Within transition-state theory on optB88-vdW//r2SCAN+rVV10, the reaction Hf(NMe2)4 → HfC6H18N3* + C2H6N* (Hf(NMe2)4 = tetrakis(dimethylamido)hafnium) on Mo(110) with a (2×1) array of threefold-coordinated O adatoms at a coverage of 0.5 ML (supercell area 1.12 nm², p_gas = 10 Pa) (remark: r2SCAN+rVV10 missed its lab check on sticking probabilities; no saddle was found; the adsorbed molecule has a nearly broken bond) is found to have a log10(forward TOF / s⁻¹) at 250 °C, without the back reaction of 4.1.

Within transition-state theory on HSE06-D3(BJ)//r2SCAN+rVV10, the reaction Hf(NMe2)4 → HfC8H24N4(H)* (in which the surface's O-H bond parts, with what it took from the surface in brackets; Hf(NMe2)4 = tetrakis(dimethylamido)hafnium) at a full inhibitor layer of 1,2,4-triazole (bound by triazole + OH* → C2H2N3* + H2O; 4.2 per nm²), less one molecule per cell, on amorphous HfO2 with 6.7 OH per nm² (1.19 nm² cell, gas at 10 Pa) (remark: not checked against measurements; one patch of a glass that a learned potential made; with estimated vibrations) is found to have a log10(forward TOF / s⁻¹) at 250 °C, without the back reaction of 4.1.

Within transition-state theory on r2SCAN+rVV10, the reaction O-H* + IiPr → O* and (IiPr·H)* (IiPr = 1,3-diisopropylimidazol-2-ylidene) on methylated amorphous SiO₂ with 2.8 Si-CH₃/nm² and 1.4 OH/nm² (model of SiOCH) (supercell area 1.45 nm², p_gas = 10 Pa) (remark: this method missed its lab check on sticking probabilities; no saddle was found; one patch of a glass that a learned potential made; the slab may have a lower form) is found to have a log10(forward TOF / s⁻¹) at 250 °C, without the back reaction of 4.3.

Within transition-state theory on rev-vdW-DF2//r2SCAN+rVV10, the reaction Hhfac → C5HO2F6* + H* (Hhfac = hexafluoroacetylacetone (enol)) on amorphous Si3N4 with 4.3 NH2 and 4.3 NH per nm² (1.16 nm² cell, gas at 10 Pa) (remark: this method missed its lab check on sticking probabilities; its edge-sharing tetrahedra may be unusually reactive; no saddle was found; one patch of a glass that a learned potential made; the slab has a lower form) is found to have a log10(forward TOF / s⁻¹) at 250 °C, without the back reaction of 4.2.

The reaction AlMe2(OiPr) → AlMe(OiPr)* + Me* (AlMe2(OiPr) = isopropoxodimethylaluminium) on bare Co(0001) (0.84 nm² cell, gas at 10 Pa) was studied in transition-state theory on optB88-vdW//r2SCAN+rVV10 (remark: r2SCAN+rVV10 missed its lab check on sticking probabilities; no saddle was found), where its log10(forward TOF / s⁻¹) at 250 °C, without the back reaction equals 4.3.

Within transition-state theory on rev-vdW-DF2//r2SCAN+rVV10, the reaction MoCl5 → MoCl4* + Cl* at a full inhibitor layer of 1,2,4-triazole (bound by triazole → C2H2N3* + ½ H2; 5.6 per nm²), less one molecule per cell, on bare TiN(100) slab (supercell area 1.78 nm², p_gas = 10 Pa) (remark: not checked against measurements; from a constrained structure, not a true saddle; with estimated vibrations) is found to have a log10(forward TOF / s⁻¹) at 400 °C, without the back reaction of 4.1.

The reaction Si2Cl6 → Si(SiCl3)Cl2* + Cl* at a full inhibitor layer of butanethiol (bound by BuSH → C4H9* + S* + ½ H2; 2.7 per nm²), less one molecule per cell, on clean W(110) (supercell area 1.48 nm², p_gas = 10 Pa) was studied in transition-state theory on rev-vdW-DF2//r2SCAN+rVV10 (remark: not checked against measurements; with estimated vibrations), where its log10(forward TOF / s⁻¹) at 400 °C, without the back reaction equals 4.1.

The reaction [C2H3O2]* + Hf(NMe2)4 → NMe2* + [C2H3O2]Hf(NMe2)3* (Hf(NMe2)4 = tetrakis(dimethylamido)hafnium) at a full inhibitor layer of acetic acid (bound by AcOH + OH* → C2H3O2* + H2O; 4.1 per nm²) on amorphous MoO₃ with 4.1 OH/nm² (model of the native oxide on Mo) (supercell area 1.46 nm², p_gas = 10 Pa) was studied in transition-state theory on r2SCAN+rVV10 (remark: not checked against measurements; a lower path may exist; a structure isn't fully relaxed; from a constrained structure, not a true saddle; includes a rearrangement of the surface; one patch of a glass that a learned potential made; the reference layer relaxed to a lower form; with estimated vibrations), where its log10(forward TOF / s⁻¹) at 250 °C, without the back reaction equals 4.1.

Within transition-state theory on rev-vdW-DF2//r2SCAN+rVV10, the reaction SiH2I2 → SiH2I* + I* at a full inhibitor layer of butanethiol (bound by BuSH → C4H9S* + ½ H2; 6.1 per nm²), less one molecule per cell, on clean Cu(111) (supercell area 1.48 nm², p_gas = 10 Pa) (remark: not checked against measurements; with estimated vibrations) is found to have a log10(forward TOF / s⁻¹) at 400 °C, without the back reaction of 2.5.

The reaction PhPO3H2 → PC6H6O3* + H* (PhPO3H2 = phenylphosphonic acid) on non-crystalline Al₂O₃ with 7.2 surface OH groups per square nanometer (supercell area 1.11 nm², p_gas = 10 Pa) was studied in transition-state theory on optB88-vdW//r2SCAN+rVV10 (remark: r2SCAN+rVV10 missed its lab check on sticking probabilities; includes a surface proton's move; no saddle was found; one patch of a glass that a learned potential made; the slab has a lower form), where its log10(forward TOF / s⁻¹) at 250 °C, without the back reaction equals 4.3.

The reaction Ru(EtCp)(NC4H4) → RuC11H13N(H)* (in which the surface's O-H bond parts, with what it took from the surface in brackets; Ru(EtCp)(NC4H4) = (ethylcyclopentadienyl)(pyrrolyl)ruthenium) on non-crystalline Ta₂O₅ with 4.7 surface OH groups per square nanometer (supercell area 1.27 nm², p_gas = 10 Pa) was studied in transition-state theory on ωB97M-V//r2SCAN+rVV10 (remark: r2SCAN+rVV10 missed its lab check on sticking probabilities; no saddle was found; one patch of a glass that a learned potential made; the path is probably at a poor site; the slab has a lower form), where its log10(forward TOF / s⁻¹) at 250 °C, without the back reaction equals 4.2.

Within transition-state theory on r2SCAN+rVV10, the reaction BuPO3H2 → PC4H11O3(H)* (in which the surface's O-H bond parts, with what it took from the surface in brackets; BuPO3H2 = butylphosphonic acid) on W native oxide, modeled as a-WO₃ with 4.1 OH/nm² (supercell area 1.46 nm², p_gas = 10 Pa) (remark: this method missed its lab check on sticking probabilities; no saddle was found; one patch of a glass that a learned potential made) is found to have a log10(forward TOF / s⁻¹) at 250 °C, without the back reaction of 4.3.

Within transition-state theory on r2SCAN+rVV10, the reaction [C2H5O]* + MoO2Cl2 → Cl* + [C2H5O]MoO2Cl* at a full inhibitor layer of ethanol (bound by EtOH → C2H5O* + ½ H2; 5.7 per nm²), less one molecule per cell, on clean Ru(0001) (supercell area 1.57 nm², p_gas = 10 Pa) (remark: not checked against measurements; the adsorbed precursor is ionized, so this holds only at about one per cell; with estimated vibrations) is found to have a log10(forward TOF / s⁻¹) at 400 °C, without the back reaction of 4.2.